Simulation summary

## Ti8Al5Ga [Immm, orthorhombic]
SevenNet-0 (machine-learned potential) results
enthalpy of formation: -0.4 eV per atom